According to DFT-r2SCAN, O-terminated diamond(001) covered by ScNi2 has an interfacial energy of -5.02 J/m². At the DFT-r2SCAN level, NbO on 4H-SiC(0001) shows an interfacial energy of -0.28 J/m². According to DFT-r2SCAN, Ge(110) covered by PtTe2 has an interfacial energy of 0.57 J/m². According to DFT-r2SCAN, Ge(111) covered by Hf5Si3 has an interfacial energy of 0.53 J/m².